Calculated properties

We ran TASK on YAlO3 (R-3c) and found that its calculated smallest vertical gap minus fundamental gap at the TASK level is 0.04 eV. We ran TASK on BeMgRb₂F₆ (Fm-3m) and found that its calculated smallest vertical gap minus fundamental gap at the TASK level is 0.00 eV. We ran TASK on AlLuCaO₄ (Aem2) and found that its calculated smallest vertical gap minus fundamental gap at the TASK level is 0.00 eV. When YCa₃BN₄ (C2/m) is calculated with TASK, the calculated smallest vertical gap minus fundamental gap at the TASK level is 0.02 eV. When Ra2SrWO6 (I4/m) is calculated with TASK, the calculated smallest vertical gap minus fundamental gap at the TASK level is 0.04 eV. We ran TASK on SrAl2ThO6 (I4/mmm) and found that its calculated smallest vertical gap minus fundamental gap at the TASK level is 0.00 eV. We ran TASK on orthorhombic Ag2SO4 (Fddd) and found that its calculated smallest vertical gap minus fundamental gap at the TASK level is 0.25 eV. When NbLiN₂ (P2₁/m) is calculated with TASK, the calculated smallest vertical gap minus fundamental gap at the TASK level is 0.20 eV. When LiBF₄ (C222₁) is calculated with TASK, the calculated smallest vertical gap minus fundamental gap at the TASK level is 0.00 eV. When chalcopyrite-type LiPN₂ is calculated with TASK, the calculated smallest vertical gap minus fundamental gap at the TASK level is 0.90 eV. We ran TASK on Au₃La₃Sb₄ (I-43d) and found that its calculated smallest vertical gap minus fundamental gap at the TASK level is 0.07 eV. We ran TASK on cubic ZnIn2S4 (Fd-3m) and found that its calculated smallest vertical gap minus fundamental gap at the TASK level is 0.13 eV.